CrV₂S₄ [#2]; HSE06 hybrid DFT (remark: doubtful: the cell isn't fully relaxed); D(E) averaged from about 0.4 eV below to about 0.4 eV above E_F 0.128 states/eV per atom; near-E_F spin polarization -31.72 %; maximum site-projected spin moment 2.949 μB